DFT results

Formula & Space group & Case & Functional & Remark & Energy of formation [eV] & expt. \\
\hline
GaAl2As3 & P3m1, no. 156 & neutral antisite arsenic on the aluminum sublattice (site 2 of 2), 24-atom simulation cell, with respect to the elemental phases & PET-OMat-S (machine-learned potential) & - & 2.09 & - \\
Ta7NbC8 & C2/m, no. 12 & neutral vacant tantalum site (site 1 of 4), 32-atom simulation cell, with respect to the elemental phases & PBE & - & 4.17 & - \\
CdSnO3 & C2/m, no. 12 & neutral vacant cadmium site, 30-atom simulation cell, with respect to the elemental phases & PBE & - & 4.88 & - \\
PtS2 & P-3m1, no. 164 & neutral native platinum interstitial, supercell of 27 atoms, under sulfur-rich conditions & r2SCAN+rVV10 & doubtful: it relaxed to a cell whose proportions differ from the given one's by over 8% & 3.62 & - \\
HfZrO4 & Pc, no. 7 & neutral vacant zirconium site, 24-atom simulation cell, with respect to the elemental phases & PBE & - & 16.60 & - \\
GaAlN2 & P3m1, no. 156 & neutral vacant aluminum site, 36-atom simulation cell, with respect to the elemental phases & MACE-MPA-0 (machine-learned potential) & - & 8.32 & - \\
body-centered cubic Ta & - & neutral vacancy, 32-atom simulation cell, with respect to the elemental phases & PBE & - & 2.91 & Ta (bcc, Im-3m): vacancy formation energy = 2.95 eV \\
WS2 & - & neutral W vacancy in a sheet, 36-atom cell, W-rich & LDA & doubtful: it includes the strain energy of another functional's geometry & 7.15 & - \\
galena (PbS) & - & neutral vacant sulfur site, supercell of 54 atoms, under sulfur-rich conditions & PET-OMat-S (machine-learned potential) & - & 2.22 & - \\
PtNiSi2 & P4mm, no. 99 & neutral vacant silicon site (next to 2 Ni, 4 Pt and 4 Si), 32-atom simulation cell, with respect to the elemental phases & LDA & - & 0.67 & - \\
GeSi3 & P21/m & neutral Ge vacancy (next to 3 Ge and 1 Si), 32-atom cell, Ge-rich & LDA & doubtful: it includes the strain energy of another functional's geometry & 2.80 & - \\
GeSi5N8 & I-4, no. 82 & neutral antisite germanium on the silicon sublattice (site 1 of 2), 56-atom simulation cell, with respect to the elemental phases & PET-OMAD-S (machine-learned potential) & - & 2.45 & - \\
1:2 ordered perovskite Ba3MgNb2O9 & - & neutral vacant oxygen site (next to 1 Mg and 1 Nb), 30-atom simulation cell, with respect to the elemental phases & PBEsol & doubtful & 6.25 & - \\
NbWSi4 & Cmmm, no. 65 & neutral antisite niobium on the tungsten sublattice, 36-atom simulation cell, with respect to the elemental phases & PBEsol & - & -0.30 & - \\
InGaAl2Se6 & R3, no. 146 & neutral vacant selenium site (site 1 of 2), 30-atom simulation cell, with respect to the elemental phases & PBEsol & - & 2.13 & - \\
NbFeSb half-Heusler & - & neutral vacant iron site, 24-atom simulation cell, with respect to the elemental phases & SevenNet-l3i5 (machine-learned potential) & - & 1.63 & - \\
CuSn3O4 & Pmm2 & neutral Cu vacancy, 32-atom cell, from the pure elements & r²SCAN & doubtful: it includes the strain energy of another functional's geometry & 0.54 & - \\
MoN & P63/mmc, no. 194 & neutral vacant molybdenum site (site 2 of 2), supercell of 32 atoms, under nitrogen-rich conditions & LAK & doubtful: it includes the strain energy of another functional's geometry & -1.78 & - \\
Au2InGa2 & P63/mmc, no. 194 & neutral vacant gallium site, 30-atom simulation cell, with respect to the elemental phases & r²SCAN & - & 0.99 & - \\
Sn3GeSi2N8 & Pm, no. 6 & neutral interstitial lithium atom, 28-atom simulation cell, with respect to the elemental phases & PET-OMat-S (machine-learned potential) & - & -1.37 & - \\
In6P3As2Sb & P1, no. 1 & neutral antisite phosphorus on the arsenic sublattice (site 2 of 2), 24-atom simulation cell, with respect to the elemental phases & revTPSS & doubtful: it includes the strain energy of another functional's geometry & 0.05 & - \\
ZnSb2O4 & P42/mbc, no. 135 & neutral vacant oxygen site (next to 2 Sb and 1 Zn), 28-atom simulation cell, with respect to the elemental phases & r2SCAN+D4 & doubtful: it includes the strain energy of another functional's geometry & 3.86 & - \\
TaWMoP3 & P3m1, no. 156 & neutral interstitial oxygen atom, 24-atom simulation cell, with respect to the elemental phases & PBE & doubtful: it includes the strain energy of another functional's geometry & 2.13 & - \\
NbW2CN2 & P-6m2 & neutral N vacancy, 24-atom cell, from the pure elements & PBE & doubtful: it includes the strain energy of another functional's geometry & 3.29 & - \\